Computed values

| Compound | Space group | Case | Functional | Remark | Valence band maximum below the vacuum level [eV] |
|---|---|---|---|---|---|
| Sc3AlN4 | R-3m | (11-20) surface, 7.8 Å film | LDA | - | 3.65 |
| Sn3S2Se4 | Cm | 2D slab, 1 ML | PBE+D3(BJ) | doubtful | 5.95 |
| ordered In0.8Ga0.2Sb | Cm | (010) surface plane, 4.6 Å thick | GGA-PBE | - | 4.81 |
| Mo4SSe7 | Cm | sheet, 2 layers | rev-vdW-DF2 | doubtful | 5.19 |
| ordered Mg0.5Cd0.5S | P3m1 | (11-20) surface plane, 8.2 Å thick | HSE06 | - | 7.01 |
| Ta2O5 | Cmmm | (010) surface plane, 13.1 Å thick | optB88-vdW | - | 5.69 |
| LuY2Ni3Sb3 | P3m1 | (11-20) surface, 9.0 Å film | GGA-PBE | - | 3.57 |
| TiSiO4 | Cmmm | (100) surface, 12.6 Å film | GGA-PBEsol | - | 7.60 |
| zinc blende Si0.5Ge0.5 | F-43m | (110) surface plane, film thickness: 9.9 Å, termination: H | GGA-PBE | - | 4.55 |
| trirutile CoTa2O6 | - | (001) surface plane, 4.5 Å thick | GGA-PBEsol | - | 8.09 |
| Pt4S4Te3Se | - | sheet | optB88-vdW | doubtful | 6.45 |
| Si2CGe | Pmc2_1 | (110) surface plane, 6.0 Å thick | PBE+D3 | - | 4.85 |